{"compound": "monoclinic magnesium germanium nitride (MgGeN2)", "space_group": "Cm", "method": "r2SCAN meta-GGA", "bulk over shear modulus": 1.84, "longitudinal sound speed [km/s]": 7.90, "transverse sound speed [km/s]": 4.43, "mean sound speed [km/s]": 4.94, "Debye temperature [K]": 646, "minimum lattice thermal conductivity [W/(m K)]": 1.8}